Computed values

Calculations on Na2MnH2O (Cc) with r²SCAN yield a calculated density of 2.68 g/cm3 and a cohesive energy of the solid of 2.98 eV/atom.